First-principles data

formula  space group  system  functional  remark  ΔH_f [eV per atom]  experiment
WSnS₄  Imma, no. 74  -  PET-OMAD-S (machine-learned potential)  -  -0.47  -
In3Ga4P2As5  R3m  -  r²SCAN  -  -0.40  -
WMoTe4  Pmn21  sheet, 1 layer  PET-OMAD-S (machine-learned potential)  doubtful: it includes the strain energy of another functional's geometry  -0.14  -
Mo2S3Te  Cm  sheet, 1 layer  PBE+D3(BJ)  -  -0.70  -
spinel CdGa₂O₄  -  -  DFT-LDA  -  -2.01  formation enthalpy = -1355 kJ/mol (298 K)
Y₂BiO₂  I4/mmm, no. 139  -  r²SCAN  -  -2.96  -
Zr₆CO  P312, no. 149  -  MACE-MPA-0 (machine-learned potential)  -  -0.92  -
BiVC₂  P3m1, no. 156  freestanding sheet, 1L  PBE+D3(BJ)  -  0.89  -